Calculated properties

lead-doped Hf0.5Zr0.5O2 in the polar Pca2_1 phase, Pb on 9.38% of cation sites with compensating V_O on 4.69% of O sites, fully relaxed (zero stress), one Zr15Hf14Pb3O61 SQS realization, single ferroelectric domain, Voigt axes 1 ∥ long lattice vector and 3 ∥ P counted from fluorite
functional: PBEsol
remark: not checked against measurements
elastic stiffness coefficient c44 (Voigt notation): 72 GPa
elastic stiffness coefficient c55 (Voigt notation): 65 GPa
elastic stiffness coefficient c66 (Voigt notation): 85 GPa